First-principles data

[r2SCAN meta-GGA] CdGeN₂ (cadmium germanium nitride) [I-42d]: volumetric mass density = 6.778 g/cc, average distance from each atom to its closest neighbor = 1.964 Å, lattice parameter along the a axis = 4.920 Å, unit cell dimension c = 8.624 Å, average N-site bond length (4 nearest neighbors) = 2.064 Å